Calculated properties

formula	symmetry	system	functional	remark	result
ZnPtAs	F-43m	on the lattice of MgPtAs	DFT-r2SCAN	-	near-Fermi-level density of states (DOS, window half-width ≈ 0.2 eV) 0.388 states/eV per atom; mean carrier speed at the Fermi energy 7.744 10⁵ m/s; Drude plasma energy ħω_p averaged over directions 5.987 eV; ⟨ρλ⟩ (orientational average) 11.48 10⁻¹⁶ Ω m²
cubic PtSb2	Fm-3m, no. 225	-	rev-vdW-DF2	-	wavenumber of the lowest-lying optical phonon at the Brillouin zone centre (negative if imaginary) 107.9 cm-1
Ta3Nb4	I4/mmm	-	HSEsol	-	wavenumber of the lowest-lying optical phonon at the Brillouin zone centre (negative if imaginary) 33.90 cm-1
rhombohedral Hf2IrMn3	R-3m, no. 166	(11-20) in-plane biaxial strain of -3%	DFT-PBEsol	not the ground state; doubtful	magnetic moment 0.23 μB per atom
rhombohedral HfS6TiZr	R3, no. 146	-	optB86b-vdW	doubtful: it includes the strain energy of another functional's geometry	heat of formation -1.64 eV atom⁻¹
BiTlSe3	R3m	-	rVV10	-	elastic tensor component C11 62.72 GPa; elastic tensor component C12 39.20 GPa; elastic tensor component C13 28.39 GPa; elastic tensor component C33 42.94 GPa; elastic tensor component C44 0.21 GPa
hexagonal CuGdO2	P63/mmc, no. 194	(0001) biaxial strain, ε_∥ = -3%, ε_⊥ = 0	DFT-HSE06	-	largest on-site spin moment 6.921 μ_B; E_strain 24.11 meV atom⁻¹; half-trace of the in-plane stress tensor (compression negative) -8.507 GPa
tetragonal Ge2LaTiZn	I-4m2, no. 119	-	DFT-PBEsol	-	theoretical band gap 0.00 eV
tetragonal As3Y2Zr	I4/mmm, no. 139	-	DFT-r2SCAN	without LO-TO splitting	ω_max(Γ) 224 cm-1
SrAu2SiS3Se	P1	-	DFT-PBEsol	-	wavenumber of the lowest-lying optical phonon at the Brillouin zone centre (negative if imaginary) 27.76 cm-1
rhombohedral AsCaSY	R3m, no. 160	-	DFT-PBEsol	doubtful: the gap is so narrow that the bands may be crossed or inverted	theoretical direct gap E_g,dir 0.888 eV
tetragonal O4Sc4Ti	I4/m, no. 87	-	DFT-r2SCAN	-	room-temperature resistivity 95.6 micro-ohm cm